DFT results

tetragonal rutile O2Sn, Zn_{Sn} defect, charge +1, spin 3/2, about Cs symmetry, nucleus: Sn with 6 O at 2.01 to 2.15 Å, 2.15 Å from the atom with the most spin, mean of 2 alike
functional: r2SCAN on HSE06 geometries
remark: a lower, rearranged state exists; the isotropic part lacks core polarization
isotropic ¹¹⁹Sn hyperfine coupling constant A_iso: 55.9 MHz
anisotropic part (A∥ − a)/2 of the ¹¹⁹Sn hyperfine interaction: 1.81 MHz

C (Fd-3m), Mg_{C}–Sn_{C} center, charge +1, spin 1/2, about Cs symmetry, nucleus: Sn with 6 C at 1.97 to 2.31 Å and 1 Mg at 2.26 Å, part of the defect, 1.99 Å from the atom with the most spin
functional: DD-PBE0 on HSE06 geometries
remark: the isotropic part lacks core polarization
isotropic ¹¹⁹Sn hyperfine coupling constant A_iso: 689 MHz
anisotropic part (A∥ − a)/2 of the ¹¹⁹Sn hyperfine interaction: -49.4 MHz

m-HfO2, Si_{Hf}–Sn_{Hf} center, charge +1, spin 1/2, about C1 symmetry, nucleus: Sn with 6 O at 1.99 to 2.11 Å, part of the defect, 4.86 Å from the atom with the most spin
functional: PBEsol on HSE06 geometries
remark: the isotropic part lacks core polarization
isotropic ¹¹⁹Sn hyperfine coupling constant A_iso: 0.16 MHz
anisotropic part (A∥ − a)/2 of the ¹¹⁹Sn hyperfine interaction: -0.29 MHz

α-quartz O2Si (P3221), Al_{Si}–Sn_{Si} center, charge 0, spin 1/2, about C1 symmetry, nucleus: Sn with 4 O at 1.89 to 1.98 Å, part of the defect, 1.98 Å from the atom with the most spin
functional: PBEsol on HSE06 geometries
remark: HSE06, which gave the structure, may spread the hole too far; the isotropic part lacks core polarization
isotropic ¹¹⁹Sn hyperfine coupling constant A_iso: 272 MHz
anisotropic part (A∥ − a)/2 of the ¹¹⁹Sn hyperfine interaction: 5.64 MHz

diamond cubic Si, Sn_{Si}–Ni_{i} center, charge +1, spin 1/2, about Cs symmetry, nucleus: Sn with 4 Si at 2.51 to 2.66 Å and 1 Ni at 2.52 Å, part of the defect, 2.52 Å from the atom with the most spin
functional: PBEsol on HSE06 geometries
remark: sensitive to the k-mesh; the isotropic part lacks core polarization
isotropic ¹¹⁹Sn hyperfine coupling constant A_iso: -13.2 MHz
anisotropic part (A∥ − a)/2 of the ¹¹⁹Sn hyperfine interaction: -62.8 MHz